Calculated properties

Q: What does rev-vdW-DF2 give for CH3OH(ads) on (CH3)3CN-precovered Mo(321) with a (CH3)3CN areal density of 3.0 × 10^14 cm⁻² (periodic surface cell of 1.67 square nanometres) (remark: the layer has a lower arrangement that the search missed; the search may have missed a lower arrangement of the layer)?
A: The shortest interfacial O–Mo bond, adsorbate O to surface Mo is 2.25 Å, the longest C-H bond length in the adsorbate is 1.10 Å, the intramolecular C–O bond length of the adsorbed species is 1.45 Å and the intramolecular O–H bond length of the adsorbed species is 1.00 Å.